First-principles data

rVV10 run on HfZrNb2S8 (C2/m), Br substituting for S (site 1 of 4), 1 in 16 finished: substitution energy = -0.58 eV
BLYP run on Ca2Zn3InGa4 (C222), Hf substituting for Ca, 1 in 6 (remark: doubtful: it includes the strain energy of another functional's geometry) finished: substitution energy = 2.23 eV
r²SCAN run on AlCl3, Zn substituting for Al in a sheet, 1 in 8 finished: substitution energy = 4.10 eV
GGA-PBEsol run on B1 SrO, tungsten-for-strontium substitution, 1-in-16 replacement finished: substitution energy = 6.65 eV
r2SCAN+SOC run on In5Al3PSb7 (Pm), Bi substituting for Sb (site 4 of 7), 1 in 14 (remark: doubtful: it includes the strain energy of another functional's geometry) finished: substitution energy = 0.55 eV
PET-OMAD-S (machine-learned potential) run on tetragonal Mg₂Sc₂Ir₄B (I4/mmm, no. 139), aluminum-for-magnesium substitution, 1-in-8 replacement finished: substitution energy = -0.84 eV
PET-OMat-S (machine-learned potential) run on monoclinic Mo₃S₂SeTe₃ (Cm, no. 8), vanadium-for-molybdenum substitution (next to 1 S, 2 Se and 3 Te), 1-in-15 replacement (remark: doubtful: it includes the strain energy of another functional's geometry) finished: substitution energy = -0.16 eV
BEEF-vdW run on tetragonal Mg₅Ag₄Cu (P4/mmm, no. 123), nickel-for-silver substitution (8-fold site), 1-in-16 replacement (remark: doubtful: it includes the strain energy of another functional's geometry) finished: substitution energy = 0.25 eV
SevenNet-l3i5+D3(BJ) (machine-learned potential) run on monoclinic MgCu₂SiSSe₃ (Cm, no. 8), tellurium-for-sulfur substitution, 1-in-4 replacement finished: substitution energy = 1.35 eV
GGA-PBEsol run on monoclinic IrAg₂Zn₅ (C2/m, no. 12), iron-for-iridium substitution, 1-in-4 replacement finished: substitution energy = 0.98 eV
DFT-LDA run on tetragonal PdCr₂Te₄ (I4₁/amd, no. 141), manganese-for-chromium substitution, 1-in-8 replacement (remark: doubtful: it includes the strain energy of another functional's geometry) finished: substitution energy = -0.01 eV
PET-MAD-S 1.6 (machine-learned potential) run on trigonal Hg₃Zn₅S₆Se₂ (P3m1, no. 156), aluminum-for-mercury substitution (site 3 of 3), 1-in-9 replacement finished: substitution energy = -2.12 eV